Calculated properties

amorphous InGaO_x (In/Ga = 2/1), O atom (bonded to 2 In and 1 Ga; 1.83 Å from the defect) at interstitial H (charge +1; as a hydroxyl; nearest metals In at 2.5 Å, In at 2.6 Å, Ga at 2.6 Å, In at 3.0 Å and In at 3.3 Å) / DFT (r2SCAN) (remark: not checked against measurements; a learned potential made the glass; without the cell's charged background, about 0.2 eV higher per unit of positive charge; with the core hole its sign may differ) / initial-state O 1s core-level shift (CLS) from the mean O binding energy in the defect-free film: 0.06 eV / O 1s BE shift (initial state only, same atom, defective minus pristine): 0.17 eV
amorphous GaZnO_x (Ga/Zn = 1/5), O atom (neighbours Ga at 1.85 Å (which has 4 O), Zn at 1.93 Å (4 O), Zn at 1.96 Å (4 O); 3.1 Å from the defect) at an O vacancy (charge 0; the missing O was bonded to 4 Zn; nearest metals Zn at 1.6 Å, Zn at 1.7 Å, Zn at 1.9 Å, Zn at 2.4 Å and Zn at 3.1 Å) / DFT (r2SCAN) (remark: not checked against measurements; a learned potential made the glass; with the core hole its sign may differ) / initial-state O 1s core-level shift (CLS) from the mean O binding energy in the defect-free film: -0.10 eV / O 1s BE shift (initial state only, same atom, defective minus pristine): -0.57 eV
amorphous In-Ga-Zn oxide (In:Ga:Zn = 1:1:4), O atom (bonded to 1 Ga and 2 Zn; 2.55 Å from the defect) at interstitial H (charge -1; as H on metal; nearest metals Zn at 1.8 Å, Ga at 1.8 Å, Zn at 2.2 Å, Zn at 2.5 Å and Zn at 2.7 Å) / DFT (r2SCAN) (remark: not checked against measurements; a learned potential made the glass; usually not the lowest form at this charge; without the cell's charged background, about 0.2 eV higher per unit of positive charge; with the core hole its sign may differ) / initial-state O 1s core-level shift (CLS) from the mean O binding energy in the defect-free film: -0.25 eV / O 1s BE shift (initial state only, same atom, defective minus pristine): -0.21 eV
amorphous In-Ga oxide (In:Ga = 1:2), O atom (bonded to 3 Ga; 2.88 Å from the defect) at an O vacancy with one H 4.3 Å away (charge +1; as H on metal; the missing O was bonded to 1 In and 2 Ga; the metals nearest to the vacant site are Ga at 1.9 Å, In at 2.0 Å, Ga at 2.3 Å, In at 2.9 Å and Ga at 3.5 Å) / DFT (r2SCAN) (remark: not checked against measurements; a learned potential made the glass; without the cell's charged background, about 0.2 eV higher per unit of positive charge; with the core hole its sign may differ) / initial-state O 1s core-level shift (CLS) from the mean O binding energy in the defect-free film: 0.34 eV / O 1s BE shift (initial state only, same atom, defective minus pristine): 0.09 eV
amorphous In-Ga-Zn oxide (In:Ga:Zn = 1:2:1), O atom (bonded to 2 In and 1 Ga; 3.41 Å from the defect) at an O vacancy holding two H (charge +2; as one H on metal and a hydroxyl; the missing O was bonded to 2 In, 1 Ga and 1 Zn; nearest metals Zn at 2.0 Å, In at 2.2 Å, In at 2.3 Å, Ga at 2.5 Å and In at 3.4 Å) / DFT (r2SCAN) (remark: not checked against measurements; a learned potential made the glass; without the cell's charged background, about 0.2 eV higher per unit of positive charge; with the core hole its sign may differ) / initial-state O 1s core-level shift (CLS) from the mean O binding energy in the defect-free film: 0.12 eV / O 1s BE shift (initial state only, same atom, defective minus pristine): 0.22 eV
amorphous oxide with a metal composition of In:Ga:Zn = 3:2:1, O atom (bonded to 1 In, 1 Ga and 1 Zn; 2.61 Å from the defect) at an O vacancy (charge +2; the missing O was bonded to 1 In, 2 Ga and 1 Zn; nearest metals In at 2.3 Å, Zn at 2.4 Å, Ga at 2.6 Å, Ga at 2.7 Å and Ga at 3.1 Å) / DFT (r2SCAN) (remark: not checked against measurements; a learned potential made the glass; without the cell's charged background, about 0.2 eV higher per unit of positive charge; with the core hole its sign may differ) / initial-state O 1s core-level shift (CLS) from the mean O binding energy in the defect-free film: 0.26 eV / O 1s BE shift (initial state only, same atom, defective minus pristine): 0.24 eV
amorphous In-Ga-Zn oxide (In:Ga:Zn = 1:4:1), O atom (neighbours Ga at 1.85 Å (which has 4 O), Ga at 1.91 Å (4 O), Ga at 2.05 Å (4 O); 2.38 Å from the defect) at an O vacancy holding two H (charge 0; as two H on metals; the missing O was bonded to 3 Ga and 1 Zn; nearest metals Ga at 1.7 Å, Ga at 2.0 Å, Ga at 2.4 Å, Zn at 2.7 Å and Ga at 3.5 Å) / DFT (r2SCAN) (remark: not checked against measurements; a learned potential made the glass; with the core hole its sign may differ) / initial-state O 1s core-level shift (CLS) from the mean O binding energy in the defect-free film: 0.60 eV / O 1s BE shift (initial state only, same atom, defective minus pristine): 0.74 eV
amorphous oxide with a metal composition of In:Ga:Zn = 1:1:2, O atom (bonded to 2 In and 2 Zn; 2.74 Å from the defect) at an O vacancy holding one H (charge -1; as H on metal; the missing O was bonded to 1 In, 1 Ga and 2 Zn; nearest metals In at 1.6 Å, Ga at 1.6 Å, Zn at 2.5 Å, Ga at 2.9 Å and Zn at 2.9 Å) / DFT (r2SCAN) (remark: not checked against measurements; a learned potential made the glass; metals trap two of the electrons, and in HSE06 such forms are almost never as stable as charge +1; without the cell's charged background, about 0.2 eV higher per unit of positive charge; with the core hole its sign may differ) / initial-state O 1s core-level shift (CLS) from the mean O binding energy in the defect-free film: -0.40 eV / O 1s BE shift (initial state only, same atom, defective minus pristine): -0.10 eV
amorphous InZnO_x (In/Zn = 5/1), O atom (neighbours In at 2.09 Å (which has 5 O), In at 2.19 Å (5 O), In at 2.25 Å (6 O)), sample 5, generated by quenching, no defect introduced / DFT (r2SCAN) (remark: not checked against measurements; a learned potential made the glass) / initial-state O 1s core-level shift (CLS) from the mean O binding energy in the defect-free film: -0.21 eV
amorphous oxide with a metal composition of In:Ga:Zn = 3:1:1, O atom (bonded to 3 In and 1 Ga; 3.02 Å from the defect) at an O vacancy holding one H (charge -1; as H on metal; the missing O was bonded to 4 In; nearest metals In at 2.2 Å, In at 2.3 Å, In at 2.5 Å, In at 2.6 Å and Ga at 3.5 Å) / DFT (r2SCAN) (remark: not checked against measurements; a learned potential made the glass; it may ionize in a larger cell; metals trap two of the electrons, and in HSE06 such forms are almost never as stable as charge +1; without the cell's charged background, about 0.2 eV higher per unit of positive charge; with the core hole its sign may differ) / initial-state O 1s core-level shift (CLS) from the mean O binding energy in the defect-free film: 0.26 eV / O 1s BE shift (initial state only, same atom, defective minus pristine): 0.19 eV
amorphous InGaO_x (In/Ga = 1/5), O atom (bonded to 3 Ga; 2.75 Å from the defect) at an O vacancy holding one H (charge +1; as H on metal; the missing O was bonded to 1 In and 2 Ga; nearest metals Ga at 2.0 Å, In at 2.1 Å, Ga at 3.0 Å, Ga at 3.1 Å and Ga at 3.6 Å) / DFT (r2SCAN) (remark: not checked against measurements; a learned potential made the glass; without the cell's charged background, about 0.2 eV higher per unit of positive charge; with the core hole its sign may differ) / initial-state O 1s core-level shift (CLS) from the mean O binding energy in the defect-free film: 0.04 eV / O 1s BE shift (initial state only, same atom, defective minus pristine): 0.04 eV
amorphous In-Ga oxide (In:Ga = 1:1), O atom (bonded to 3 Ga; 2.47 Å from the defect) at an O vacancy with one H 2.1 Å away (charge -1; as H on metal; the missing O was bonded to 3 Ga; the metals nearest to the vacant site are Ga at 1.7 Å, In at 1.7 Å, Ga at 2.7 Å, Ga at 3.3 Å and Ga at 3.4 Å) / DFT (r2SCAN) (remark: not checked against measurements; a learned potential made the glass; metals trap two of the electrons, and in HSE06 such forms are almost never as stable as charge +1; includes a lasting rearrangement of the glass; without the cell's charged background, about 0.2 eV higher per unit of positive charge; with the core hole its sign may differ) / initial-state O 1s core-level shift (CLS) from the mean O binding energy in the defect-free film: 0.32 eV / O 1s BE shift (initial state only, same atom, defective minus pristine): -0.17 eV
amorphous GaZnO_x (Ga/Zn = 5/1), O atom (bonded to 2 Ga and 1 Zn; 2.84 Å from the defect) at an O vacancy (charge 0; the missing O was bonded to 3 Ga; nearest metals Ga at 1.5 Å, Ga at 1.6 Å, Ga at 2.3 Å, Ga at 3.4 Å and Ga at 3.4 Å) / DFT (r2SCAN) (remark: not checked against measurements; a learned potential made the glass; with the core hole its sign may differ) / initial-state O 1s core-level shift (CLS) from the mean O binding energy in the defect-free film: -0.11 eV / O 1s BE shift (initial state only, same atom, defective minus pristine): -0.28 eV
Ga$_2$O$_3$ (amorphous), O atom (bonded to 3 Ga; 2.30 Å from the defect) at an O vacancy holding two H (charge 0; as two H on metals; the missing O was bonded to 3 Ga; nearest metals Ga at 1.7 Å, Ga at 2.1 Å, Ga at 2.9 Å, Ga at 3.2 Å and Ga at 3.5 Å) / DFT (r2SCAN) (remark: not checked against measurements; a learned potential made the glass; with the core hole its sign may differ) / initial-state O 1s core-level shift (CLS) from the mean O binding energy in the defect-free film: -0.22 eV / O 1s BE shift (initial state only, same atom, defective minus pristine): -0.08 eV
amorphous In-Zn oxide (In:Zn = 1:5), O atom (bonded to 2 In and 2 Zn; 3.10 Å from the defect) at interstitial H (charge -1; as a hydroxyl; nearest metals Zn at 2.5 Å, Zn at 2.6 Å, Zn at 2.6 Å, Zn at 2.7 Å and In at 2.7 Å) / DFT (r2SCAN) (remark: not checked against measurements; a learned potential made the glass; it may ionize in a larger cell; metals trap two of the electrons, and in HSE06 such forms are almost never as stable as charge +1; includes a lasting rearrangement of the glass; without the cell's charged background, about 0.2 eV higher per unit of positive charge; with the core hole its sign may differ) / initial-state O 1s core-level shift (CLS) from the mean O binding energy in the defect-free film: -0.32 eV / O 1s BE shift (initial state only, same atom, defective minus pristine): -0.28 eV
amorphous oxide with a metal composition of In:Ga:Zn = 2:1:2, O atom (bonded to 2 In, 1 Ga and 1 Zn; 3.50 Å from the defect) at an O vacancy holding one H (charge -1; as H on metal; the missing O was bonded to 3 In and 1 Ga; nearest metals Ga at 1.8 Å, In at 2.2 Å, In at 2.4 Å, In at 2.5 Å and Ga at 3.4 Å) / DFT (r2SCAN) (remark: not checked against measurements; a learned potential made the glass; it may ionize in a larger cell; metals trap two of the electrons, and in HSE06 such forms are almost never as stable as charge +1; without the cell's charged background, about 0.2 eV higher per unit of positive charge; with the core hole its sign may differ) / initial-state O 1s core-level shift (CLS) from the mean O binding energy in the defect-free film: 0.44 eV / O 1s BE shift (initial state only, same atom, defective minus pristine): 0.07 eV